Simulation summary

formula & symmetry & case & method & remark & result \\
\hline
Ba3V2S7 & P6_3, hexagonal & - & r²SCAN+rVV10 & - & minimum vanadium–sulfur bond distance d_min 2.13 Å; minimum barium–sulfur bond distance d_min 3.08 Å \\
Ba2Cu2HfSe5 & C2/m, monoclinic & n-type carriers & HSE06 + spin-orbit coupling & - & Seebeck coefficient at 600 K and a carrier concentration of 1e+18 cm⁻³ -536 μV K⁻¹; Seebeck coefficient at 600 K and a carrier concentration of 1e+19 cm⁻³ -344 μV K⁻¹; Seebeck coefficient at 600 K and a carrier concentration of 1e+20 cm⁻³ -168 μV K⁻¹; Seebeck coefficient at 600 K and a carrier concentration of 1e+21 cm⁻³ -39 μV K⁻¹ \\
Au3NbTe2Se2 & Cmm2, orthorhombic & - & r²SCAN+rVV10 and r²SCAN & - & largest thickness-shear coupling k² 2.4 %; maximum effective transverse piezoelectric coefficient e31,f 0.21 C/m2; (e31,f²/ε)_max 0.5 GPa \\
ZnSe & R3m, rhombohedral & - & r²SCAN + spin-orbit coupling & - & thermoelectric power of the undoped crystal parallel to the a axis at 900 K -720 μV K⁻¹; Seebeck tensor component Scc at 900 K without doping -785 μV K⁻¹ \\
Cs2Cu2Si8O19 & P2_1/m, monoclinic & - & r2SCAN & has imaginary modes; without LO-TO splitting & top zone-centre optical mode 1230 cm^-1 \\
CuInHfTe3 & Cmcm, orthorhombic & - & r²SCAN+rVV10 & has imaginary modes & wavenumber of the most imaginary phonon mode -13 cm^-1 \\
TaO(PO4) & Cc, monoclinic & - & r2SCAN & signs depend on the cell's orientation & piezoelectric constant d11 3.5 pC/N; piezoelectric constant d12 -14.7 pC/N; piezoelectric constant d13 18.6 pC/N; piezoelectric constant d15 30.6 pC/N; piezoelectric constant d24 -0.1 pC/N; piezoelectric constant d26 -0.1 pC/N \\
Sr6Nb2O11 & P1, triclinic & - & r2SCAN & - & ε_inf 3.75; ionic dielectric constant ε_ion 12.4; refractive index n 1.94; optical birefringence 0.022; reflectivity below the band gap 0.102; electronic polarizability 33.4 Å³ per formula unit \\
NaZnAs & P4/nmm & - & r2SCAN & - & minimum zinc–arsenic bond distance d_min 2.58 Å; minimum sodium–arsenic bond distance d_min 3.04 Å \\
Ho2O2Se & P-3m1 & at 300 K & r2SCAN & - & 50% quantile of the κL-weighted phonon frequency distribution for a 100 nm grain size 96 cm^-1; 90% quantile of the κL-weighted phonon frequency distribution for a 100 nm grain size 154 cm^-1 \\
Ga2Al4O8(O2) & Pnnm, orthorhombic & n-type carriers & r²SCAN + spin-orbit coupling & - & Seebeck coefficient at 300 K and a carrier concentration of 1e+18 cm⁻³ -578 μV K⁻¹; Seebeck coefficient at 300 K and a carrier concentration of 1e+19 cm⁻³ -381 μV K⁻¹; Seebeck coefficient at 300 K and a carrier concentration of 1e+20 cm⁻³ -195 μV K⁻¹; Seebeck coefficient at 300 K and a carrier concentration of 1e+21 cm⁻³ -62 μV K⁻¹ \\
ZnIr2Te4 & Fd-3m, cubic & temperature: 600 K & r²SCAN+rVV10 & - & ω at 50% κph accumulation 36 cm^-1; ω at 90% κph accumulation 95 cm^-1 \\